Simulation summary

DFT-LDA run on Ge2SSe (Cm) (remark: doubtful: the gap is so narrow that the bands may be inverted) finished: electron effective mass = 0.13 m_e
DFT (PBEsol) run on SnGeSi4 (Pmma), (2+2) SL finished: formation energy = 0.09 eV/atom